Calculated properties

We ran LDA on rhombohedral AlGa2N5Sc2 [R3m] and found that its formation energy per atom is -1.6 eV per atom.
When a two-dimensional structure of GaGeSbTe4 is calculated with LDA (remark: doubtful: it includes the strain energy of another functional's geometry), the formation energy per atom is -0.1 eV per atom.
We ran PBEsol on cubic CoRu3Si8 [Pm-3m] and found that its formation energy per atom is -0.4 eV per atom.
When triclinic CdNi5O8 [P1] is calculated with PBE+U, the formation energy per atom is -1.0 eV per atom.
We ran AM05 on monoclinic Cd4HfO8Sn [P2/m] (remark: doubtful: it includes the strain energy of another functional's geometry) and found that its formation energy per atom is -1.6 eV per atom.
When monoclinic Ge7Si5 [Cm] is calculated with SevenNet-0 (machine-learned potential), the formation energy per atom is 0.0 eV per atom.
When orthorhombic MgSe4SnZn [Ama2] is calculated with PET-OMAD-S+D3(BJ) (machine-learned potential), the formation energy per atom is -0.6 eV per atom.
When monoclinic Al7AsP6 [Cm] is calculated with PBE (remark: doubtful: it includes the strain energy of another functional's geometry), the formation energy per atom is -0.6 eV per atom.
We ran RPBE on rhombohedral PdPtSi4 [R-3m] (remark: doubtful: it includes the strain energy of another functional's geometry) and found that its formation energy per atom is -0.1 eV per atom.
We ran rev-vdW-DF2 on In7GaTeSe7 [P3m1] and found that its formation energy per atom is -0.4 eV per atom.
When tetragonal LaLiO12Pb2Ti4 [I4/mmm] is calculated with SevenNet-l3i5 (machine-learned potential), the formation energy per atom is -2.6 eV per atom.
When orthorhombic Co5Ge3NiSi3 [Imm2] is calculated with r2SCAN (remark: doubtful: it includes the strain energy of another functional's geometry), the formation energy per atom is -0.1 eV per atom.
When LaNbO4 [Pmn21] is calculated with LAK (remark: doubtful: it includes the strain energy of another functional's geometry), the formation energy per atom is -3.2 eV per atom.
When NaBaSnBiO6 [F-43m] is calculated with SevenNet-0 (machine-learned potential), the formation energy per atom is -1.6 eV per atom.
We ran PBEsol on YScLa2O6 [P21/c] and found that its formation energy per atom is -3.6 eV per atom.
When trigonal C2SiTi [P3m1] is calculated with PET-MAD-S 1.6 (machine-learned potential), the formation energy per atom is -0.3 eV per atom.